{"compound": "Pt3Ni3Ge2Si4", "space_group": "Pmm2", "system": "Ga substituting for Si (site 3 of 4), 1 in 16", "method": "GGA-PBEsol", "length of lattice vector a [Å]": 3.280, "length of lattice vector b [Å]": 3.345, "unit-cell parameter c [Å]": 14.73, "⟨dNN⟩ (dopant site, 6-fold coordination) [Å]": 2.511, "change in cell volume per atom [%]": 0.266}
{"compound": "Ag2CdGeS2Se2", "space_group": "Fmm2", "method": "r²SCAN", "volume per atom [Å3/atom]": 25}
{"compound": "ScPoBr", "space_group": "Pmmn", "method": "BEEF-vdW", "bulk modulus [GPa]": 17}
{"compound": "ordered Sr0.5Ca0.5S0.5Se0.5", "space_group": "R3m", "system": "neutral V_Ca center, periodic cell with 28 atoms", "method": "HSE", "calculated largest Eg near the Fermi energy [eV]": 2.896, "calculated energy gap between occupied and unoccupied states [eV]": 0.184, "total magnetic moment per cell [Bohr magnetons]": 2, "highest spin moment of any atom [Bohr magnetons]": 0.428}
{"compound": "NbRuAu", "space_group": "Cmcm", "system": "neutral Au vacancy, 36-atom cell, from the pure elements", "method": "r²SCAN", "formation energy [eV]": 0.8}
{"compound": "TiMo2Mn intermetallic", "space_group": "F-43m", "system": "vanadium at the manganese position, 1 in every 8 substituted", "method": "HISS", "N(E) within ~0.4 eV of EF [states/eV per atom]": 0.540}
{"compound": "RuFeRhGa intermetallic", "space_group": "F-43m", "system": "(110) surface, 6.3 Å thin film", "method": "WC", "magnetization M [μB/atom]": 0.9}
{"compound": "HfTaAu intermetallic", "space_group": "P4/nmm", "system": "(100) surface, 8.6 Å thin film", "method": "r²SCAN", "N(E) within ~0.2 eV of EF [states/eV per atom]": 0.780}